{"formula": "Bi3Ca5O12", "sg": "P-62m, hexagonal", "case": "neutral V_Ca defect (7-fold site), supercell size: 40 atoms, reference: pure elements", "xc": "DFT-LDA", "remark": "doubtful: it includes the strain energy of another functional's geometry", "formation energy [eV]": 7.60}
{"formula": "AgPt2Te3", "sg": "P-3m1, trigonal", "case": "neutral V_Te defect, supercell size: 36 atoms, reference: pure elements", "xc": "r²SCAN+SOC", "remark": "doubtful: it includes the strain energy of another functional's geometry", "formation energy [eV]": 2.58}
{"formula": "Zn11NiY", "sg": "P-1, triclinic", "case": "neutral V_Zn defect (next to 10 Zn), supercell size: 26 atoms, reference: pure elements", "xc": "r²SCAN+rVV10", "remark": "doubtful: it includes the strain energy of another functional's geometry", "formation energy [eV]": 0.96}
{"formula": "Sr2Pd5P2", "sg": "P4/mmm", "case": "neutral B interstitial, 36-atom cell, from the pure elements", "xc": "PET-OMAD-S (machine-learned potential)", "formation energy [eV]": 0.69}
{"formula": "GaZnTi6", "sg": "P4/mmm, tetragonal", "case": "neutral V_Ti defect (next to 2 Ga, 8 Ti and 2 Zn), supercell size: 32 atoms, reference: pure elements", "xc": "DFT (PBEsol)", "formation energy [eV]": 2.09}
{"formula": "ordered In0.5Ga0.5BN2", "sg": "I-42m, tetragonal", "case": "neutral V_In defect, supercell size: 32 atoms, reference: pure elements", "xc": "HSE06 hybrid DFT", "remark": "doubtful: it includes the strain energy of another functional's geometry", "formation energy [eV]": 3.49}
{"formula": "Ti2SiGe3", "sg": "C222", "case": "neutral Ge vacancy (10-fold site), 36-atom cell, from the pure elements", "xc": "DFT-LDA", "remark": "doubtful: it includes the strain energy of another functional's geometry", "formation energy [eV]": 2.00}
{"formula": "NbPt6Sn", "sg": "P4/mmm", "case": "neutral Sn vacancy, 32-atom cell, from the pure elements", "xc": "DFT (PBEsol)", "formation energy [eV]": 0.96}
{"formula": "Hf4ZnGaN2", "sg": "P-6m2", "case": "neutral Zn vacancy, 32-atom cell, from the pure elements", "xc": "HSE06 hybrid DFT", "remark": "doubtful: it includes the strain energy of another functional's geometry", "formation energy [eV]": 2.63}
{"formula": "TiTaV2O6", "sg": "R3", "case": "neutral V-on-Ti antisite, 40-atom cell, from the pure elements", "xc": "r²SCAN+rVV10", "formation energy [eV]": 1.27}
{"formula": "RuW2Ta2", "sg": "I4/mmm, tetragonal", "case": "neutral Ru_Ta defect, supercell size: 25 atoms, reference: pure elements", "xc": "MS2", "remark": "doubtful: it includes the strain energy of another functional's geometry", "formation energy [eV]": 1.32}
{"formula": "Ga5ZnSc", "sg": "P4/mmm, tetragonal", "case": "neutral V_Zn defect, supercell size: 28 atoms, reference: pure elements", "xc": "DFT (PBEsol)", "formation energy [eV]": -0.37}
{"formula": "Sn2AuZr6", "sg": "P31m, trigonal", "case": "neutral V_Zr defect (13-fold site), supercell size: 27 atoms, reference: pure elements", "xc": "PET-OMat-S (machine-learned potential)", "formation energy [eV]": 2.61}
{"formula": "AlCo6Ta", "sg": "P-6m2, hexagonal", "case": "neutral V_Co defect (site 2 of 2), supercell size: 24 atoms, reference: pure elements", "xc": "DFT (PBEsol)", "formation energy [eV]": 1.61}
{"formula": "ordered Ge0.0625Si0.9375", "sg": "Pmm2, orthorhombic", "case": "neutral V_Si defect (site 10 of 11), 32-atom simulation cell, Ge-rich chemical potentials", "xc": "DFT-LDA", "remark": "doubtful: it includes the strain energy of another functional's geometry", "formation energy [eV]": 3.49}
{"formula": "Hf2MgC", "sg": "P63/mmc, hexagonal", "case": "neutral V_Mg defect, supercell size: 32 atoms, reference: pure elements", "xc": "DFT (PBEsol)", "formation energy [eV]": 1.95}
{"formula": "pašavaite (Pb2Pd3Te2)", "case": "neutral V_Pd defect (10-fold site), supercell size: 28 atoms, reference: pure elements", "xc": "DFT (PBEsol)", "formation energy [eV]": 0.78}
{"formula": "WMo3Se6Te2", "sg": "P-6m2", "case": "neutral Se vacancy (site 3 of 3), 36-atom cell, from the pure elements", "xc": "r²SCAN+rVV10", "formation energy [eV]": 3.39}
{"formula": "AlGa2Rh4Y", "sg": "R-3m, rhombohedral", "case": "neutral V_Rh defect (11-fold site), supercell size: 32 atoms, reference: pure elements", "xc": "DFT (PBEsol)", "formation energy [eV]": 1.05}
{"formula": "CoLiPO4", "sg": "C2/c, monoclinic", "case": "neutral Co_Li defect, supercell size: 42 atoms, reference: pure elements", "xc": "r²SCAN+rVV10", "formation energy [eV]": 4.05}
{"formula": "Pt8YSr3", "sg": "Cm, monoclinic", "case": "neutral V_Sr defect (next to 12 Pt and 4 Sr), supercell size: 36 atoms, reference: pure elements", "xc": "r2SCAN meta-GGA", "formation energy [eV]": 1.74}
{"formula": "Al6GaYN8", "sg": "P-42m, tetragonal", "case": "neutral V_N defect (next to 3 Al and 1 Ga), supercell size: 32 atoms, reference: pure elements", "xc": "r2SCAN meta-GGA", "formation energy [eV]": 5.48}
{"formula": "AlRuZr", "sg": "P31m, trigonal", "case": "neutral V_Al defect, supercell size: 27 atoms, reference: pure elements", "xc": "rev-vdW-DF2", "remark": "doubtful: it includes the strain energy of another functional's geometry", "formation energy [eV]": 2.75}
{"formula": "Ga2Se3", "sg": "I41md", "case": "neutral Se-on-Ga antisite, 40-atom cell, Ga-rich", "xc": "SevenNet-l3i5 (machine-learned potential)", "formation energy [eV]": 3.44}
{"formula": "GaB2NAs2", "sg": "P3m1", "case": "neutral B-on-Ga antisite, 54-atom cell, from the pure elements", "xc": "PET-OMAD-S (machine-learned potential)", "formation energy [eV]": 1.52}
{"formula": "In6Al2N5P3", "sg": "Cm", "case": "neutral N interstitial, 32-atom cell, from the pure elements", "xc": "r2SCAN meta-GGA", "formation energy [eV]": 2.50}
{"formula": "SrZn2GeSi", "sg": "I4mm", "case": "neutral Sr vacancy, 25-atom cell, from the pure elements", "xc": "rev-vdW-DF2", "remark": "doubtful: it includes the strain energy of another functional's geometry", "formation energy [eV]": 2.75}
{"formula": "W2HfC2", "sg": "R-3m, rhombohedral", "case": "neutral W_i defect, supercell size: 35 atoms, reference: pure elements", "xc": "optB88-vdW", "remark": "doubtful: it includes the strain energy of another functional's geometry", "formation energy [eV]": 6.86}
{"formula": "Sr2CaZn3Sn4", "sg": "P-4m2", "case": "neutral Zn-on-Sn antisite (site 2 of 3), 30-atom cell, from the pure elements", "xc": "DFT (PBEsol)", "formation energy [eV]": 0.38}
{"formula": "Y2CuCo3Ge4", "sg": "P-4m2", "case": "neutral Cu-on-Co antisite (4-fold site), 30-atom cell, from the pure elements", "xc": "DFT (PBEsol)", "formation energy [eV]": -0.19}
{"formula": "TiHfGe", "sg": "P31m, trigonal", "case": "neutral V_Ti defect, supercell size: 27 atoms, reference: pure elements", "xc": "SCAN+rVV10", "remark": "doubtful: it includes the strain energy of another functional's geometry", "formation energy [eV]": 3.05}
{"formula": "Al3Zr2Hf2", "sg": "Cmmm, orthorhombic", "case": "neutral V_Al defect, supercell size: 28 atoms, reference: pure elements", "xc": "HSE06 hybrid DFT", "remark": "doubtful: it includes the strain energy of another functional's geometry", "formation energy [eV]": 3.18}